First-principles data

Crystal & Symmetry & Functional & Remark & ΔH$_{f}$ [eV/atom] \\
\hline
Nb$_{2}$Te & #129 & rVV10 & - & -0.2 \\
Ga$_{6}$Nb$_{12}$BC$_{5}$ & #162 & optB88-vdW & doubtful: it includes the strain energy of another functional's geometry & -0.6 \\
Mo$_{2}$WCr$_{3}$C$_{6}$ & #156 & TM & doubtful: it includes the strain energy of another functional's geometry & -0.1 \\
FeMoBaP$_{2}$ & #119 & DFT-PBEsol & - & -0.7 \\